DFT results

Formula & System & Method & Remark & Result \\
\hline
MoO2 on Si-precovered (14.8 nm⁻²), Si-terminated Mo3Si(110) & 1.35 nm² of surface per periodic cell & rev-vdW-DF2 & the surface itself rearranges; a ligand has nearly left the adsorbed molecule; the layer has a lower arrangement that the search missed & d(Mo_ads–Si_surf), shortest 2.47 Å; d_min(Mo_ads-Mo_surf) 3.24 Å; d(O_ads–Si_surf), shortest 1.74 Å; d_max(Mo-O) within the adsorbate 2.22 Å \\
Mo(PF3)3 adsorbed on the Si-terminated Mo5Si3(110) surface & - & rev-vdW-DF2 & - & d(Mo_ads–Si_surf), shortest 2.54 Å; d_min(Mo_ads-Mo_surf) 3.15 Å; d_max(Mo-P) within the adsorbate 2.34 Å; d_max(F-P) within the adsorbate 1.62 Å \\